Sr4Pt2Cu6PbAs7 (Cm), middle pair by rev-vdW-DF2 (remark: doubtful: it includes the strain energy of another functional's geometry) -> pair interaction energy (negative = attractive) -0.271 eV
PtPdSi2 (P21/m), neutral vacant palladium site (Va_{Pd}), 32-atom cell by DFT-PBEsol -> density of states within about 0.4 eV of the Fermi energy 0.257 states/eV per atom